First-principles data

Formula  Symmetry  Case  Method  Remark  Substitution energy [eV]
SrRhAuGa2  Cmme  Pd substituting for Rh, 1 in 6  MACE-MPA-0 (machine-learned potential)  -  -0.13
Sn6Ge3Si5  Cm  Ga substituting for Sn (site 3 of 6), 1 in 18  r2SCAN+D3(BJ)-ATM  -  -0.35
A15 Mo3Si  -  Na(Mo), 1/24 substitution  PET-OMat-S (machine-learned potential)  -  3.70
hexagonal Mg3BN3  -  Cr(Mg) (4-fold site), 1/18 substitution  PBEsol  -  2.84
rock salt MgSe  Fm-3m  Lu(Mg), 1/27 substitution  r²SCAN  doubtful  -0.23
Hf6NiSi2  P-62m  Al substituting for Si, 1 in 6  r2SCAN+SOC  doubtful: it includes the strain energy of another functional's geometry  1.00
post-titanite CaGe2O5  -  Sn(Ca), 1/4 substitution  r2SCAN+D3(BJ)  -  6.08
Sr-Cu-Bi compound SrCuBi  P4/nmm  La(Sr), 1/8 substitution  WC  doubtful: it includes the strain energy of another functional's geometry  0.16
CaB4O7  Pmn21  Sb(Ca), 1/4 substitution  PET-OMat-S (machine-learned potential)  -  6.58
Mg-Ti-Cu-In compound MgTiCu4In2  P4/mmm  vanadium dopant on a titanium site, 1/4 substitution  AM05  doubtful: it includes the strain energy of another functional's geometry  1.24
L12 Ni3Ge  Pm-3m  Zn substituting for Ge, 1 in 8  HSE06  -  1.15
Mg-Sc-In compound MgSc6In  P4/mmm  Cd(Sc) (next to 2 In, 2 Mg and 8 Sc), 1/24 substitution  r2SCAN+SOC  -  -0.37
indium gallium zinc oxide (InGaZnO4)  R3m  Li(Ga), 1/7 substitution  PBEsol  -  3.30
nickel aluminum germanide (NiAlGe)  F-43m  Co(Ni), 1/8 substitution  HSE06  -  0.99
Sr2Au4Ge3Sb  C222  Ca(Sr), 1/6 substitution  r²SCAN  -  0.37
lanthanum palladium germanide (La3Pd4Ge4)  C2/m  Si(Ge) (5-fold site), 1/12 substitution  r²SCAN  -  -0.21
Sc8P3S4O  R-3m  B substituting for S (site 1 of 2), 1 in 8  HSE06  -  2.10
titanium tantalum indium carbide (Ti3TaIn2C2)  P3m1  W(Ta), 1/4 substitution  r2SCAN+SOC  doubtful: it includes the strain energy of another functional's geometry  1.05
Mg2SnSiN4  I-4  Sb(Si), 1-in-4 doping, with -1.5% equibiaxial strain parallel to (001)  LDA  doubtful: it includes the strain energy of another functional's geometry  6.13
Ga6Te3SeS2  Cm  Sn(Ga) (site 4 of 6), 1/18 substitution  PET-OMat-S+D3(BJ) (machine-learned potential)  -  0.72
strontium copper silicide (Sr2CuSi)  R3m  Ca(Sr) (site 2 of 2), 1/26 substitution  HSE06  -  -0.03
niobium silicide (Nb3Si2)  P4/mbm  Ni(Nb) (6-fold site), 1/18 substitution  r²SCAN  -  1.58
HgZnSe2  P-4m2  Cl substituting for Se, 1 in 16  r2SCAN+D4  doubtful: it includes the strain energy of another functional's geometry  0.22
TaNb6C3N4  Cm  F substituting for N (site 4 of 4), 1 in 12  SevenNet-0 (machine-learned potential)  -  -0.89